Calculated properties

orthorhombic MgAgAl [Cmcm, No. 63] by r²SCAN => G-modulus 39.9 GPa, Young modulus 103 GPa